| Compound | Space group | Method | Result |
|---|---|---|---|
| Sc₂ZrFe | Imm2 | r²SCAN | mean Bader charge (Sc) 1.18 e; mean Bader charge (Zr) -0.22 e; mean Bader charge (Fe) -2.14 e |
| CrNi₁₅Ge₄ | P4/mmm | r²SCAN | mean Bader charge (Cr) 0.87 e; mean Bader charge (Ni) -0.11 e; mean Bader charge (Ge) 0.21 e |
| Hg₉(AsO₄)₄ | R3c | r²SCAN | mean Bader charge (Hg) 0.83 e; mean Bader charge (As) 2.77 e; mean Bader charge (O) -1.16 e |
| Nd₂ScSi₂ | P4/mbm | r²SCAN | mean Bader charge (Nd) 1.22 e; mean Bader charge (Sc) 0.95 e; mean Bader charge (Si) -1.70 e |
| K₂PdBr₂Cl₄ | I4/mmm | r2SCAN+rVV10 | mean Bader charge (K) 0.88 e; mean Bader charge (Pd) 0.92 e; mean Bader charge (Br) -0.37 e; mean Bader charge (Cl) -0.48 e |
| AgScS2 | R3m | r²SCAN | mean Bader charge (Ag) 0.45 e; mean Bader charge (Sc) 1.86 e; mean Bader charge (S) -1.16 e |
| KIn2Sn2Br7 | Imm2 | r2SCAN+rVV10 | mean Bader charge (K) 0.89 e; mean Bader charge (In) 0.73 e; mean Bader charge (Sn) 1.13 e; mean Bader charge (Br) -0.66 e |
| KFeUSe₃ | Cmcm | r2SCAN+rVV10 | mean Bader charge (K) 0.82 e; mean Bader charge (Fe) 0.67 e; mean Bader charge (U) 1.83 e; mean Bader charge (Se) -1.11 e |
| CuCoGaF₆ | P3̄1c | r2SCAN+U | mean Bader charge (Cu) 0.88 e; mean Bader charge (Co) 1.54 e; mean Bader charge (Ga) 2.18 e; mean Bader charge (F) -0.77 e |
| Mg₆Rh₂Pt | P4₂/mnm | r²SCAN | mean Bader charge (Mg) 1.48 e; mean Bader charge (Rh) -3.21 e; mean Bader charge (Pt) -2.48 e |
| Ba₂ScPd₃As₄ | P4̄m2 | r²SCAN | mean Bader charge (Ba) 1.30 e; mean Bader charge (Sc) 1.58 e; mean Bader charge (Pd) -0.43 e; mean Bader charge (As) -0.72 e |
| CsTbCdTe₃ | Cmcm | r2SCAN+rVV10 | mean Bader charge (Cs) 0.79 e; mean Bader charge (Tb) 1.79 e; mean Bader charge (Cd) 0.48 e; mean Bader charge (Te) -1.02 e |